Computed values

r²SCAN with semicore states gives an In atom (bonded to 6 O at 2.09 to 2.48 Å) in amorphous InZnO_x (In/Zn = 1/1) (defect-free quenched configuration #7) (remark: such values missed their lab check, which had only other elements; a learned potential made the glass) a ¹¹⁵In NMR quadrupolar coupling parameter C_Q of 273 MHz.
r²SCAN with semicore states gives a Ga atom (bonded to 5 O at 1.91 to 2.00 Å) in amorphous In-Ga-Zn oxide (In:Ga:Zn = 1:2:1) (defect-free, quenched sample 8) (remark: such values missed their lab check; a learned potential made the glass) a ⁷¹Ga quadrupolar coupling constant C_Q of 24.5 MHz.
ωB97M-V/SMD//B3LYP-D4 with no outer waters and a literature proton hydration energy predicts that [Ce(HSO4)(H2O)8]³⁺(aq) ⇌ [Ce(SO4)(H2O)7]²⁺(aq) + H2O(aq) + H⁺(aq) (ligand, in any protonation state: sulfate) (remark: this method missed its lab check; the method's mean absolute error on like measurements is 4.1 log units) has a pKa (25 °C) of -15.0 and a standard Gibbs free energy change for the reaction at 25 °C of -85.5 kJ/mol.
RPBE//rev-vdW-DF2 gives the surface reaction Al(C2H5)3Cl(ads) + RuCl3(ads) → Al(C2H5)2Cl(ads) + Ru(C2H5)Cl3(ads) on Al/Ru-terminated RuAl(110) (remark: a bond is so stretched that an adsorbate may be little more than its pieces; the barrier may be far too high, as the path may not begin at the reactant's lowest pose; no saddle, as the path falls straight to the products) a proposed-path barrier height with the reactants adsorbed far apart as the zero of energy of 0.27 eV.